Crystal, Case, Method, Remark, Result
Si(100)-(2×1) slab with one OH at the same end of every dimer in a row and one H at the opposite end, "Zr atom (bonded to 4 N, and to O of the surface) of intact adsorbed Zr(NMe2)4, adsorbed at an areal density of 0.85/nm²", r2SCAN+rVV10, "at best metastable, as a reacted form is lower", shortest bond length Zr-N 2.04 Å; longest bond length Zr-N 2.15 Å; bond length Zr-O (to the surface) 2.43 Å; height above the adsorbate-free surface's top heavy atom 2.4 Å
a-SiO2 (4.1 Si-CH3/nm²), "Zr atom (in a molecule with no bond to the surface; bonded to 3 N and 5 C) of intact adsorbed ZrCp(NMe2)3, adsorbed at an areal density of 0.69/nm²", r2SCAN+rVV10, "one small patch, and a learned potential made the glass", shortest bond length Zr-N 2.06 Å; longest bond length Zr-N 2.07 Å; shortest bond length Zr-C 2.58 Å; longest bond length Zr-C 2.61 Å; height above the adsorbate-free surface's top heavy atom 2.1 Å